DFT results

hexagonal KNbSe$_2$ (potassium niobium selenide) [P6$_3$/mmc, hexagonal] was studied in HSE06+D3, where its net magnetic moment μ equals 0.00 μ_B/atom.
Within r²SCAN+U, Mg2SnVO6 [P1] (remark: the magnetic order is undecided) is found to have a maximum local magnetic moment of 0.77 μ_B, a saturation magnetization of 0.11 T and an energy of the lowest non-ferromagnetic order relative to the ferromagnetic state of 0.0 meV per magnetic atom.
rhombohedral RbYTe$_2$ (rubidium yttrium telluride) [R-3m, rhombohedral] was studied in HSE06, where its computed direct band gap equals 3.00 eV.
Within r²SCAN, cubic RbHg$_2$F$_6$ (rubidium mercury fluoride) [Fm-3m, cubic] is found to have a ΔE$_f$ of -1.78 eV/atom.
Within r²SCAN, tetragonal LiMg$_6$NiO$_8$ (lithium magnesium nickel oxide) [P4/mmm, tetragonal] is found to have a crystallographic density D$_x$ of 3.89 g cm⁻³, a decomposition energy (negative if stable) of 34 meV/atom, a cohesive energy E$_c$ of 5.04 eV/atom and an electronic density of states at the Fermi level N(E$_F$) of 0.07 per eV per atom.
Within HSE06, orthorhombic Hg$_2$S (mercury sulfide) [Pnma, orthorhombic] is found to have a computed energy band gap of 1.02 eV.
triclinic NaKB$_2$S$_4$ [P-1, triclinic] was studied in r²SCAN+rVV10, where its bulk modulus B$_0$ equals 27 GPa.
monoclinic Ag$_2$TeS$_4$ [C2, monoclinic] was studied in PBE, where its average volume per atom equals 31.2 A^3/atom.
Within PBE, cubic NaSrAlF$_6$ (sodium strontium aluminum fluoride) [F-43m, cubic] is found to have a crystallographic density D$_x$ of 3.25 g cm⁻³, a decomposition energy (negative if stable) of 73 meV/atom and a cohesive energy E$_c$ of 4.91 eV/atom.
trigonal LaMg$_3$P$_3$ (lanthanum magnesium phosphide) [P-31m, trigonal] was studied in r²SCAN, where its ΔE$_f$ equals -1.05 eV/atom.
monoclinic CuCr$_2$O$_4$ (copper chromium oxide) [P2$_1$/c, monoclinic] was studied in PBE+U, where its ΔE$_f$ equals -1.87 eV/atom. Experimentally, CuCr2O4 (tetragonal, I41/amd) has a formation enthalpy of -1293.3 kJ/mol (298 K).
Within r²SCAN, orthorhombic ScRe$_3$OsSi$_2$ (scandium rhenium osmium silicide) [Amm2, orthorhombic] is found to have a net magnetic moment μ of 0.00 μ_B/atom.
Within r²SCAN+rVV10, tetragonal Ca$_2$K$_4$As$_2$Te [I4/mmm, tetragonal] is found to have a ΔE$_f$ of -1.06 eV/atom.
Within r²SCAN, trigonal GaBe$_2$AsTe$_2$ [P3m1, trigonal] is found to have a net magnetic moment μ of 0.00 μ_B/atom.
cubic Ba$_3$CsSiCl$_3$ [Pm-3m, cubic] was studied in r²SCAN, where its crystallographic density D$_x$ equals 3.81 g cm⁻³, its decomposition energy (negative if stable) equals 20 meV/atom, its cohesive energy E$_c$ equals 3.74 eV/atom and its electronic density of states at the Fermi level N(E$_F$) equals 0.06 per eV per atom.
Within HSEsol, tetragonal LiClO$_4$ [I-42m, tetragonal] is found to have a net magnetic moment μ of 0.00 μ_B/atom.